Calculated properties

ZrPt2S2Se4 in No. 8 by r2SCAN+D3(BJ) -> lattice constant a 18.36 Å, lattice constant b 3.681 Å, lattice constant c 5.826 Å, density 7.270 g/cm³, mean distance to the nearest neighbour 2.482 Å, β of the conventional cell 91.17 °
In2TiF6 in No. 12 by rVV10 (remark: without LO-TO splitting) -> highest zone-center phonon 558 cm⁻¹
NaAgF2 in No. 11, uniaxial [100] strain of -1% by hybrid DFT (HSE06) -> theoretical band gap 2.56 eV
Mg6GeO8 in No. 225, at 6 GPa by hybrid DFT (HSE06) -> theoretical smallest direct gap 6.475 eV
Zn4S3Se in P-4m2 by DD-r2SCANH+SOC -> theoretical band gap 3.46 eV
Pt3Te5Se in No. 146 by vdW-DF-cx -> volume 23.7 Å³ per atom
LaAgAlIn in No. 216 by DFT-PBEsol -> formation energy -0.30 eV per atom
C in No. 227, strained +3.38% in shear between [001] and [110] by hybrid DFT (HSE06) -> theoretical smallest direct gap 6.455 eV, energy relative to the unstrained cell 12.09 meV/atom, shear stress 20.56 GPa; vs lab value: unstrained C (diamond, Fd-3m): smallest direct gap 7.3 eV (Γ25'v to Γ15c)